Calculated properties

At the DD-r2SCANH with spin-orbit coupling level, alpha-Bi₂O₂(SeO₃) in Aem2, no. 39 shows a calculated band gap Eg of 4.4 eV.
At the DFT-HSE06 level, SrMo₂O₄(PO₄)₂ in P2₁/c, no. 14 shows a calculated band gap Eg of 4.4 eV.
According to DFT-HSE06, AlSiP₃ in Pnma, no. 62 has a calculated band gap Eg of 0.9 eV.
At the DFT-r2SCAN level, Ta6Ga5 in P63/mmc shows a calculated band gap Eg of 0.0 eV.
At the an optimally tuned hybrid with spin-orbit coupling level, 4H-ZnSe shows a calculated band gap Eg of 2.9 eV. When ZnSe (cubic (Td)) is measured, the band gap is 2.82 eV (single crystal, direct).
According to r2SCAN+U, LiMnSnO₄ in Imma, no. 74 has a calculated band gap Eg of 1.5 eV.
According to DFT-HSE06, CdAlON in Pmc2₁, no. 26 has a calculated band gap Eg of 0.7 eV.
According to DFT-r2SCAN, LaZnGa₃ in I4mm, no. 107 has a calculated band gap Eg of 0.0 eV.
According to DFT-HSE06, Ba₄In₆O₁₃ in Iba2, no. 45 has a calculated band gap Eg of 1.6 eV.
According to r2SCANh, Li5TaO5 in C2/m has a calculated band gap Eg of 5.2 eV.
At the DFT-HSE06 level, BaMg₃TiN₄ in Cm, no. 8 shows a calculated band gap Eg of 3.3 eV.
According to r2SCAN+rVV10, Hf2Bi in C2/m (no spin) has a calculated band gap Eg of 0.0 eV.